Computed values

ZrTiC (R3m) was studied in PBE, where its heat of formation equals -0.65 eV/atom. PtNiGe (P6_3/mmc, #194) was studied in PET-OMat-S (machine-learned potential), where its heat of formation equals -0.25 eV/atom. PbSb (P4/mmm, #123) was studied in PET-OMat-S (machine-learned potential), where its heat of formation equals 0.12 eV/atom. Within PBE+U, MnAs3O9 (P-1, #2) is found to have a heat of formation of -1.67 eV/atom.